Simulation summary

compound, space group, system, functional, remark, result, experimental value
Ca3 Hf4 O12 Sr1, R3c, -, r2SCAN meta-GGA, -, ΔEf -3.63 eV/atom, -
As26 Bi1 La27, Pm-3m, -, r²SCAN+rVV10, -, net magnetic moment μ 0.00 μ_B/atom, -
K1 Si1 Sr1 Te3, P21/c, -, r2SCAN meta-GGA, -, ΔEf -1.11 eV/atom, -
Li2 Mg30 O39 Zn8, Cmmm, -, r2SCAN meta-GGA, -, net magnetic moment μ 0.00 μ_B/atom, -
germanium disulfide (GeS2), I-42d, -, r2SCAN meta-GGA, -, bulk modulus B 24 GPa, GeS2 (amorphous): bulk modulus = 13.5 GPa
I1 Li1 Mg26 Se26 (331), F-43m, -, r2SCAN meta-GGA, may be polar, specific surface energy 0.66 J/m2, -
Zn7Ge(SH)16, C2, (31-1) surface, r2SCAN meta-GGA, -, specific surface energy 0.24 J/m2, -
Al2 Bi1 Mn3, P4/nmm, -, r2SCAN meta-GGA, -, volumetric mass density 6.48 g/cm^3; formation energy with respect to competing phases 115 meV/atom; cohesive energy (E_coh) 3.31 eV/atom; N(EF) 0.65 per eV per atom, -